Zr5NiSb3 (P63/mcm): theory against experiment

Lattice constant c
- calculated, r2SCAN: 5.784 Å
- calculated, PBE: 5.815 Å
- expt.: 5.773 Å (Hf5Sn3Cu type)

Lattice constant a
- calculated, r2SCAN: 8.615 Å
- calculated, PBE: 8.62 Å
- expt.: 8.53 Å (Hf5Sn3Cu type)